{"formula": "gas-phase oxidative addition TaHCp2 + Cl2 → TaHCp2Cl2", "xc": "PW6B95-D3(BJ)//ωB97X-D3(BJ)", "remark": "the same calculation in ωB97M-V missed its lab check on transition metals' reaction enthalpies; strong spin-orbit coupling is left out", "enthalpy change from reactants to products at 298 K [kJ mol⁻¹]": -462.0}
{"formula": "SiMe3(NMe2) adsorbed on bare monoclinic ZrO2(001)", "case": "coverage 0.93 per nm², intact", "xc": "ωB97M-V//r²SCAN+rVV10", "remark": "not checked against measurements; the surface is metastable, as it has a lower form; a bond of the surface opens", "ΔE_ads (negative means binding) [eV]": -1.91}